A surface F atom (bonded to Hf; 1.7 Å below the adsorbate-free surface's top heavy atom) beside intact adsorbed AsH3 on F-terminated amorphous HfO₂ (6.7 F nm⁻²) (adsorbed at a surface density of 0.84 × 10¹⁴ per cm²) was studied in r2SCAN on r2SCAN+rVV10 geometries (remark: one small patch, and a learned potential made the glass; the surface is metastable, as it has a lower form; a bond of the surface opens), where its ground-state Bader charge of F equals -0.75 e and its Q_Bader of F (final state, incl. core-hole charge) equals 0.01 e.